crystal & theory & remark & result \\
\hline
the gas-phase reaction SnCl3(NEt2) → SnCl3(NHEt) + C2H4 & PBE0-D3(BJ) & not checked against measurements & H$_{TS}$ − H$_{reactants}$ at 298 K, single step 256.9 kJ mol⁻¹; activation entropy ΔS‡ at T = 298 K and p = 1 bar for a single step 3 J/(mol K) \\
reaction of SnCl$_{4}$ with HI to form SnCl$_{3}$I and HCl in the gas phase & PBE0-D3(BJ)//ωB97X-D3(BJ) & the same calculation in ωB97M-V missed its lab check on activation energies & enthalpy barrier at 298 K with respect to the free reactants on the singlet potential energy surface 53.8 kJ mol⁻¹ \\